First-principles data

According to GW (G0W0 from r²SCAN), tetragonal In$_{2}$TeS$_{2}$ (space group I4$_{1}$md) has a calculated E$_{gap}$ of 2.99 eV. According to HSE06, monoclinic C$_{13}$H$_{13}$F$_{3}$O$_{3}$S (space group Cc) has a calculated E$_{gap}$ of 4.89 eV.